When the (010) Ti3B4 surface [Immm] (8.1 Å film) is calculated with DFT-r2SCAN, the electronic density of states near the Fermi level (within about 0.2 eV) is 0.589 states/eV per atom. We ran DFT-r2SCAN on the (100) surface of Fe2Pt3 [Fdd2] (9.2 Å film) and found that its electronic density of states near the Fermi level (within about 0.2 eV) is 0.636 states/eV per atom, its spin polarization ratio near the Fermi energy is -48.88 % and its largest atomic spin magnetic moment is 3.445 μB. When Sc2ZrCoCu2Al3 [Amm2] is calculated with HISS, the electronic density of states near the Fermi level (within about 0.2 eV) is 0.639 states/eV per atom. When Zr6RuIn [R-3] is calculated with optB88-vdW, the electronic density of states near the Fermi level (within about 0.2 eV) is 1.032 states/eV per atom. When the (100) surface of SrHg2In2 [I4/mmm] (9.1 Å film) is calculated with SCAN+rVV10 (remark: doubtful), the electronic density of states near the Fermi level (within about 0.2 eV) is 0.499 states/eV per atom. We ran DFT-r2SCAN on the (110) La2ZnIn surface [P4/mmm] (8.0 Å film) and found that its electronic density of states near the Fermi level (within about 0.2 eV) is 0.960 states/eV per atom. We ran DFT-r2SCAN on the (110) MgRhSb surface [F-43m] (6.6 Å film) and found that its electronic density of states near the Fermi level (within about 0.2 eV) is 0.510 states/eV per atom. When a (101) surface slab of Zr3Fe2Au (about 9 Å thick (on the ordered crystal's own axes), with Co for the outermost Fe) is calculated with DFT-PBEsol, the electronic density of states near the Fermi level (within about 0.2 eV) is 1.024 states/eV per atom, the spin polarization ratio near the Fermi energy is 20.92 % and the largest atomic spin magnetic moment is 0.691 μB. We ran N12 on the (10-10) surface of BaMg2 [P63/mmc] (11.3 Å film) and found that its electronic density of states near the Fermi level (within about 0.2 eV) is 0.969 states/eV per atom. We ran DFT-r2SCAN on the (001) IrNi3B2 surface [C2/m] (12.0 Å film) and found that its electronic density of states near the Fermi level (within about 0.2 eV) is 0.549 states/eV per atom. We ran DFT-r2SCAN on orthorhombic platinum silicide [Pnma] and found that its electronic density of states near the Fermi level (within about 0.2 eV) is 0.213 states/eV per atom. We ran r2SCAN+D4 on the (110) surface of Sr5MgIn4 [P4/mmm] (11.4 Å film) (remark: doubtful) and found that its electronic density of states near the Fermi level (within about 0.2 eV) is 0.621 states/eV per atom. When the (100) surface of YPt3As [I4mm] (8.0 Å film) is calculated with MS-B86bl, the electronic density of states near the Fermi level (within about 0.2 eV) is 0.623 states/eV per atom. We ran MS-B86bl on a (110) surface slab of Ca2YZn3 (about 8 Å thick, with Ba for the outermost Ca) (remark: doubtful) and found that its electronic density of states near the Fermi level (within about 0.2 eV) is 0.780 states/eV per atom. We ran r2SCAN+D3(BJ) on a two-dimensional (2D) nanosheet of SbNbSe4 [C2/m] (2 layers) (remark: doubtful: the cells may differ in a second way, such as a distortion that only some of them made, so their differences needn't come from the stated change) and found that its electronic density of states near the Fermi level (within about 0.2 eV) is 0.168 states/eV per atom. We ran BLYP on TaVGe [P4/nmm] and found that its electronic density of states near the Fermi level (within about 0.2 eV) is 0.581 states/eV per atom. When a sheet of Hf2ZrTiTe8 [C2/m] (1 layer) is calculated with r2SCAN+rVV10, the electronic density of states near the Fermi level (within about 0.2 eV) is 0.275 states/eV per atom. When Ta4MoC4 [I4/m] is calculated with DFT-PBEsol, the electronic density of states near the Fermi level (within about 0.2 eV) is 0.248 states/eV per atom, the VRH shear modulus G is 200.0 GPa, the E_Hill is 490.5 GPa, the single-crystal elastic constant C11 is 598.8 GPa, the single-crystal elastic constant C12 is 172.9 GPa and the single-crystal elastic constant C13 is 106.2 GPa. We ran PBEsol+SOC on CeIr2Sn2 [P4/nmm] and found that its electronic density of states near the Fermi level (within about 0.2 eV) is 1.567 states/eV per atom, its largest atomic spin magnetic moment is 0.525 μB and its magnitude of the largest atomic orbital magnetic moment is 0.511 μB. We ran DFT-PBEsol on the (10-11) D019 WIr3 surface [P6_3/mmc] (9.7 Å film) (remark: doubtful) and found that its electronic density of states near the Fermi level (within about 0.2 eV) is 0.830 states/eV per atom. We ran DFT-PBEsol on Pt2Au [I4/mmm] and found that its electronic density of states near the Fermi level (within about 0.2 eV) is 1.270 states/eV per atom and its ⟨v_F⟩ is 3.627 10⁵ m/s. We ran DFT-r2SCAN on the (11-20) Mo3MnGa2C2 surface [P3m1] (4.5 Å film) and found that its electronic density of states near the Fermi level (within about 0.2 eV) is 0.440 states/eV per atom, its spin polarization ratio near the Fermi energy is 3.04 % and its largest atomic spin magnetic moment is 3.490 μB. When the (110) TiCoNiZn surface [F-43m] (8.1 Å film) is calculated with HISS, the electronic density of states near the Fermi level (within about 0.2 eV) is 0.362 states/eV per atom. When HfSbS4 [C2/m] is calculated with rVV10, the electronic density of states near the Fermi level (within about 0.2 eV) is 0.333 states/eV per atom, the VRH shear modulus G is 20.81 GPa, the E_Hill is 52.34 GPa and the ν (Hill average) is 0.258.